With DFT (r2SCAN), we obtain for MnAuSe4 [P2/m] an elastic shear modulus of 22 GPa and a Young's modulus of elasticity of 54 GPa.

With BSE on r²SCAN, we obtain for rubidium monofluorophosphate [Pnma] an O K-edge linear dichroism of 4.55 Mb and a BSE depth of the lowest-energy O K-edge XAS peak below the CBM of 0.9 eV.

In the lab, LuRhO3 (Pnma) shows a band gap of 2.2 eV (perovskite, approximate) and a band gap of 2.2 eV. With hybrid DFT (HSE06), we obtain for LuRhO₃ [Pnma] a calculated Eg^dir of 2.77 eV and a calculated band gap with SOC of 2.71 eV.

With DFT (r2SCAN), we obtain for ZrMnFe [Amm2] a highest magnetic moment on any atom of 3.12 μB, a μ0M of 0.72 T, an absolute spin polarisation at the Fermi level of 10 % and a FM stabilisation energy against the most favourable competing order of -34 meV per magnetic atom.